With r2SCAN meta-GGA, we obtain for SnHf$_2$F$_{11}$ in Ibam a formation enthalpy of -3.5 eV/atom.
With r2SCAN meta-GGA, we obtain for Ga$_5$W$_2$ in P4/mbm a formation enthalpy of 0.0 eV/atom.
Calculations on PaPm$_2$Cs$_2$Se$_6$ in C2/m with r2SCAN+rVV10 yield a formation enthalpy of -1.9 eV/atom.
With r2SCAN meta-GGA, we obtain for alpha-LiUO$_6$As a formation enthalpy of -2.4 eV/atom.